Calculated properties

formula, symmetry, case, method, calculated band gap [eV]
monoclinic MgCd3Se2Te2, Cm, -, HSE, 1.70
Ba2CaNi3Sn3Ge6, Fmm2, -, BLYP, 0.00
rhombohedral Na2ZrCl6, R-3, "2D sheet, 4-layer", rVV10, 3.53
hexagonal Sr2Mg6Zn3, P-62m, -, HSE, 0.00